Within r²SCAN, the (110) surface of BaAgGa6 (P4/mmm) is found to have a surface energy of 0.83 J/m2. Within r²SCAN, AgAsS (Pnma) is found to have a calculated band gap of 0.11 eV. Within r²SCAN, EuLu2O4 (Pnma) is found to have a shear modulus of 76 GPa and a Young's modulus of 192 GPa. Within r²SCAN+rVV10, KAlSb4 (Pnma) is found to have a volume of 32.8 Å³/atom.